Cr2Pt3 [I4/mmm] / SevenNet-l3i5 (machine-learned potential) / heat of formation: -0.23 eV per atom
Mn7Si [Fm-3m] / TM (remark: doubtful: it includes the strain energy of another functional's geometry) / heat of formation: 0.09 eV per atom
Au3Ta [Fm-3m] / r2SCAN+SOC / heat of formation: 0.01 eV per atom
Co5AgAl6 [Cmmm] / SCAN+rVV10 (remark: doubtful: it includes the strain energy of another functional's geometry) / heat of formation: -0.54 eV per atom